1. bare TiO₂ anatase (101) surface, Cl atom (in Cl2Hf; bonded to Hf, and to Ti of the surface) of the adsorbed product of the step HfCl3* → HfCl2* + Cl* (earlier: HfCl4 dissociates at its bond to Cl), areal coverage of 0.86 per square nanometer: r²SCAN on r²SCAN+rVV10 geometries (remark: the product may have lower forms) Bader charge of Cl (ground state) -0.63 e, Bader charge of Cl (with the core hole, counting its charge) 0.06 e, adsorbate's gain of Bader electrons with the core hole (which overstates the charge transfer) 0.28
2. (2×1)-reconstructed Si(100) surface with each dimer atom capped by a single H, band of the antisymmetric B-Cl stretch of Cl bonded to B (one mode per cell) at the reacting site after the step Si-H* + BCl3 → Si-BCl2* + HCl, A_cell = 1.2 nm²: r²SCAN+rVV10 (remark: the product may have lower forms) harmonic wavenumber 879 cm-1
3. amorphous-phase Ga₂O₃, O atom (neighbours Ga at 1.88 Å (which has 5 O), Ga at 1.90 Å (5 O), Ga at 1.95 Å (5 O); H at 2.21 Å; 2.21 Å from the defect) at interstitial H (charge 0; as H on metal; nearest metals Ga at 1.8 Å, Ga at 2.5 Å, Ga at 2.5 Å, Ga at 2.8 Å and Ga at 3.0 Å): r2SCAN (remark: a learned potential made the glass; this form is never the stable one in HSE06) net s spin on the atom (in its PAW sphere) 0.005 electrons, net p spin on the atom (in its PAW sphere) 0.058 electrons
4. amorphous InGaZnO_x (In/Ga/Zn molar ratio 1/1/4), O atom (neighbours Zn at 1.83 Å (which has 3 O), Zn at 1.92 Å (4 O), In at 2.12 Å (6 O), Zn at 2.50 Å (5 O); 3.26 Å from the defect) at an O vacancy holding one H (charge +1; as H on metal; the missing O was bonded to 1 In and 2 Zn; nearest metals Zn at 1.8 Å, In at 2.0 Å, Zn at 3.0 Å, Zn at 3.1 Å and Ga at 3.1 Å): r2SCAN (remark: such values missed their lab check; a learned potential made the glass) quadrupole coupling C_Q of ¹⁷O 3.80 MHz, field-gradient asymmetry η 0.20
5. monoclinic HfO₂ (P2₁/c, #14), N at the O position, O site type: 3 × Hf at mean 2.08 Å, spin polarization 0 μB at q = +5 and 1 μB at q = +4: DD-r²SCAN (remark: it has rearranged away from the named sites; an unsure charge correction; such values missed their lab check) relaxation energy (charge +5, from the geometry of charge +4) 1.41 eV, Huang Rhys factor (charge +5, from the geometry of charge +4) 36, effective phonon energy (charge +5, along the +5/+4 configuration coordinate) 35 meV, relaxation energy (charge +4, from the geometry of charge +5) 1.52 eV, Huang Rhys factor (charge +4, from the geometry of charge +5) 36, effective phonon energy (charge +4, along the +5/+4 configuration coordinate) 38 meV
6. non-crystalline In-Ga oxide of metal composition In:Ga = 1:5, Ga atom (bonded to 4 O; 3.69 Å from the defect) at an O vacancy holding two H (charge 0; as two H on metals; the missing O was bonded to 1 In and 3 Ga; nearest metals Ga at 2.1 Å, Ga at 2.1 Å, In at 2.3 Å, Ga at 2.8 Å and In at 3.5 Å): LAK on r²SCAN geometries (remark: such values missed their lab check; a learned potential made the glass) quadrupole coupling C_Q of ⁷¹Ga 31.0 MHz
7. formation of Mo(NH₂)F₅* and HF* from Mo(NH₂)F₆* and H* on the (001) facet of β-Mo₂N terminated by both molybdenum and nitrogen: rev-vdW-DF2 (remark: this method puts whole depositions too far uphill) reaction energy (each species adsorbed separately) 0.43 eV
8. gaseous Bi(NCO)3: PBE0-D3(BJ) dipole moment 5.90 D, HOMO energy -8.62 eV, calculated HOMO-LUMO gap 6.68 eV, zero-point energy 102.9 kJ/mol, standard entropy at 298 K 455 J/(mol K), harmonic wavenumber of the strongest infrared band 2296 cm-1
9. the gas-phase dissociation ReO2Cl3 → ReOCl3 + O: B2GP-PLYP-D3(BJ)//ωB97X-D3(BJ) (remark: not checked against measurements) bond dissociation energy at 0 K 4.91 eV
10. OH-covered bixbyite-type In₂O₃(111) with 3.4 nm⁻² bridge-bonded OH, after one-for-one Cl-for-OH exchange of 3.4 OH nm⁻², A = 1.78 nm² per surface cell: r²SCAN+rVV10 shift of the vacuum level from the unmodified surface (against the potential deep in the slab) 1.72 eV
11. AlRu (Pm3̄m, #221), substitutional Mg on the Ru site at the [001](110) unstable stacking fault: r2SCAN (remark: this method probably overstates the magnetism) Bader charge of Mg (on the site nearest the fault plane) 1.58 e, distance from Mg to its nearest atom (on the site nearest the fault plane) 2.563 Å, Bader charge of Mg (far from the fault) 1.57 e, distance from Mg to its nearest atom (far from the fault) 2.727 Å
12. GaInZnO₄ (R3m, #160), Cr at the Zn position, ordered cell, q = +2, 2 unpaired spins, no phonon-electron scattering, isotropic average: PBEsol (partly with r²SCAN force constants) + T-matrix and Boltzmann transport (remark: the same calculation in r2SCAN missed its lab check on dopants that give free carriers; the defect's scattering is probably a little low; leaves out scattering by the defect's spin or reorientation; the real, disordered material conducts heat much less well) threshold defect concentration (lowering the lattice thermal conductivity at 300 K by 10%) 5.9e+19 cm⁻³